Calculated properties

LaBiGeO5 (space group Pbca, #61) | r2SCAN | ΔEf -2.35 eV per atom
V9O22 (space group P21) | r2SCAN+U | ΔEf -2.23 eV per atom
Ba8PtAs2 (space group C2/m, #12) | r2SCAN | ΔEf -0.75 eV per atom
Sc2Zn3Al3 (space group Pm, #6) | r2SCAN | ΔEf -0.37 eV per atom
Fe3O(TeO3)3Cl (space group P2_1/c, #14) | r2SCAN+U | ΔEf -1.38 eV per atom
Ba2Pt5Ge4 (space group Cmce, #64) | r2SCAN | ΔEf -0.78 eV per atom
C17H16N2O4 (space group P-1, #2) | r2SCAN+rVV10 | ΔEf -0.20 eV per atom
Zr6CoSb2 (space group P-62m, #189) | r2SCAN | ΔEf -0.61 eV per atom
LaGaGe2O7 (space group P21/c) | r2SCAN | ΔEf -2.38 eV per atom
C11H12N4O (space group P-1, #2) | r2SCAN+rVV10 | ΔEf -0.11 eV per atom
Cu3Cr4Ti2Se12 (space group C2/c, #15) | r2SCAN | ΔEf -0.86 eV per atom
Sr2PuNbO6 (space group C2/m, #12) | r2SCAN | ΔEf -3.23 eV per atom
NaLa(SeO4)2 (space group P-1, #2) | r2SCAN | ΔEf -1.69 eV per atom
TiZn3 (space group P6_3/mmc, #194) | r2SCAN | ΔEf -0.22 eV per atom
C14H14N2O4S (space group P-1, #2) | r2SCAN+rVV10 | ΔEf -0.16 eV per atom
C12H17OP (space group P2_1, #4) | r2SCAN+rVV10 | ΔEf -0.19 eV per atom
V6AuSi (space group Pm-3, #200) | r2SCAN | ΔEf -0.28 eV per atom
Ba2PdAg3Bi4 (space group P-4m2, #115) | r2SCAN+rVV10 | ΔEf -0.50 eV per atom
YIr2PdB (space group P4/mmm) | r2SCAN | ΔEf -0.73 eV per atom
Ce5PuN6 (space group C2/m, #12) | r2SCAN | ΔEf -1.67 eV per atom
HfTi2PtN (space group P4/mmm, #123) | r2SCAN | ΔEf -1.31 eV per atom
Rh5PtGa6 (space group Immm, #71) | r2SCAN | ΔEf -0.69 eV per atom
C13H15FN2O2 (space group C2/c, #15) | r2SCAN+rVV10 | ΔEf -0.33 eV per atom
Y3Au2Al (space group P4/mmm, #123) | r2SCAN | ΔEf -0.76 eV per atom